{"formula": "bare ruthenium(0001)", "case": "reaction [C6H17N2Si]* + HfCp2Cl2 → Cl* + [C6H17N2Si]Hf(C5H5)2Cl* (HfCp2Cl2 = dichlorobis(cyclopentadienyl)hafnium) at a full inhibitor layer of bis(dimethylamino)dimethylsilane (bound by SiMe2(NMe2)2 → SiC6H17N2* + ½ H2; 1.9 per nm²), surface cell area 1.57 nm², p = 10 Pa", "xc": "transition-state theory on r²SCAN+rVV10", "remark": "not checked against measurements; from a constrained structure, not a true saddle; the true top may be higher; with estimated vibrations", "log10 of the prefactor of the reaction from the adsorbed state in s⁻¹ (250 °C)": 11.6, "log10 of the rate constant of the reaction from the adsorbed state in s⁻¹ (250 °C)": -7.1}